{"compound": "tetragonal Cd3Se2Br2", "space_group": "P-4m2", "method": "r2SCAN+D4", "computed E_gap [eV]": 1.8}
{"compound": "tetragonal UOCl4", "space_group": "I4/m", "method": "HSE06", "computed E_gap [eV]": 2.9}